## ordered GeS0.375Se0.625 (P1), neutral Ge vacancy (site 1 of 6), 32-atom cell
r²SCAN+rVV10 results
average outward movement of the atoms coordinating the defect site: 0.028 Å
maximum host-atom displacement Δr_max: 0.259 Å

## In7Pd2Sc (I4/mmm), (100) face, 6.8 Å film
BEEF-vdW results
electron work function: 4.37 eV

## Co3PtNi2 (C2/m)
HSE results
remark: doubtful: it includes the strain energy of another functional's geometry
formation energy per atom: -0.21 eV atom⁻¹

## Zn2CdSe3, neutral Zn-on-Cd antisite defect in a sheet, 36-atom cell
r²SCAN results
thickness d from the bottommost to the topmost atom: 3.156 Å
maximum host-atom displacement Δr_max: 0.224 Å

## Al4CuTi2 (R3m)
EAM (force field) results
lowest ω_opt(Γ) (< 0 if imaginary): 40.09 1/cm

## RuCoP2 (P21/m), (001) face, 11.5 Å film
r²SCAN+rVV10 results
surface energy: 2.03 J/m^2

## Ag4PdSr (P-6m2)
GGA-PBEsol results
average DOS within approximately ±0.4 eV of the Fermi level: 0.293 states/eV per atom

## Ga5InTeSe5 (Cm), two-dimensional crystal, 1 layer
HSE06+D3 results
remark: doubtful
E_vac − E_CBM: 3.58 eV

## CrHf4N3 (P63/mmc), C substituting for N (site 2 of 2), 16.7% C
rMGGAC results
average DOS within approximately ±0.4 eV of the Fermi level: 0.321 states/eV per atom
spin polarization near the Fermi level: 28.65 %
largest atomic spin magnetic moment: 3.052 μB

## AlB2-type ZrB2
WC results
average DOS within approximately ±0.4 eV of the Fermi level: 0.102 states/eV per atom

## SnHfS2Te2 (P-3m1), neutral Sn-on-Hf antisite defect, 24-atom cell
HSE06+D3(BJ) results
average DOS within approximately ±0.4 eV of the Fermi level: 0.171 states/eV per atom

## ZnO (F-43m), Ag substituting for Zn, 1 in 16
GGA-PBEsol results
substitution energy: 3.92 eV

## RuCo3CuAl3 (P4mm)
SOGGA results
average DOS within approximately ±0.4 eV of the Fermi level: 0.730 states/eV per atom
spin polarization near the Fermi level: -36.68 %
largest atomic spin magnetic moment: 1.659 μB

## Al2CrTi3C2 (P3m1), Zr substituting for Ti (site 3 of 3), 1 in 12
HSEsol+SOC results
average DOS within approximately ±0.4 eV of the Fermi level: 0.326 states/eV per atom

## In2PSb (P21/m), (001) surface, 10.8 Å film
GGA-PBEsol results
average DOS within approximately ±0.2 eV of the Fermi level: 0.415 states/eV per atom

## SbAs3N4O4 (P1)
r²SCAN results
CBM effective mass: 0.52 m₀

## Ga7CuBa2 (Cmm2)
AM05 results
remark: doubtful
average DOS within approximately ±0.4 eV of the Fermi level: 0.345 states/eV per atom

## Cu3NiCo, slab model of the (11-20) surface, about 7 Å thick, with Ir for the outermost Co
r²SCAN results
average DOS within approximately ±0.2 eV of the Fermi level: 0.623 states/eV per atom
spin polarization near the Fermi level: -38.97 %
largest atomic spin magnetic moment: 1.977 μB

## InCu2Ba (P63/mmc)
r²SCAN results
calculated Eg: 0.00 eV

## HfCo6As4 (P-6m2), Bi substituting for As (9-fold site), 1 in 12
GGA-PBEsol results
average DOS within approximately ±0.4 eV of the Fermi level: 0.750 states/eV per atom
spin polarization near the Fermi level: -2.86 %
net spin magnetization integrated over the cell: 1.654 μB
largest atomic spin magnetic moment: 0.279 μB

## Sn4Au3CaBa2 (P-4m2), neutral O at an interstitial site, 30-atom cell
GGA-PBEsol results
average DOS within approximately ±0.4 eV of the Fermi level: 0.448 states/eV per atom

## rock-salt LuS
HISS results
average DOS within approximately ±0.4 eV of the Fermi level: 0.352 states/eV per atom

## AlAuTi (I4mm), (110) face, 4.1 Å film
r²SCAN+rVV10 results
average DOS within approximately ±0.2 eV of the Fermi level: 1.315 states/eV per atom

## Cu3Fe4DyO12 (Im-3), neutral Cu vacancy, 40-atom cell
GGA-PBEsol results
average DOS within approximately ±0.4 eV of the Fermi level: 0.764 states/eV per atom
spin polarization near the Fermi level: -52.46 %
net spin magnetization integrated over the cell: 23.52 μB
largest atomic spin magnetic moment: 4.919 μB